First-principles data

With ωB97M-V/SMD//B3LYP-D4, we obtain for the first intermediate in the cleavage of the Ti–O bond of the TiO2 cluster model Ti(OH)3-OTi(OH)3 by HF2⁻ in water (1 further explicit water, etchant at 1 mol/L, a path on which the metal first binds the new group; at this point: with the bond whole and a new group other than water on the metal) a Wiberg bond index of the Ti–O bond to the leaving group of 0.96, an intrinsic atomic orbital (IAO) charge on the Ti center of 1.55 e, an intrinsic atomic orbital (IAO) charge of the departing oxygen of -0.79 e and a Wiberg bond index (WBI) for the new Ti-F bond of 0.75.
With ωB97M-V/SMD//B3LYP-D4, we obtain for the second TS of Ti-O bond breaking in the Ti-silicate model cluster Ti(OSiH3)2(OH)-OSiH3 by H3PO4 in aqueous solution (3 further explicit waters, etchant at 1 mol/L, a path on which the metal first binds the new group; at this point: H transfer) a Wiberg bond index of the Ti–O bond to the leaving group of 0.44, an intrinsic atomic orbital (IAO) charge on the Ti center of 1.48 e and an intrinsic atomic orbital (IAO) charge of the departing oxygen of -0.93 e.
With ωB97M-V/SMD//B3LYP-D4, we obtain for TS2 for Ti–O cleavage in Ti(OH)3-OTi(OH)3 (TiO2 cluster model) by F⁻ in water (1 further explicit water, etchant at 1 mol/L, a path on which the metal first binds the new group; at this point: Ti-O breaks) a Wiberg bond index of the Ti–O bond to the leaving group of 0.08, an intrinsic atomic orbital (IAO) charge on the Ti center of 1.54 e and an intrinsic atomic orbital (IAO) charge of the departing oxygen of -0.78 e.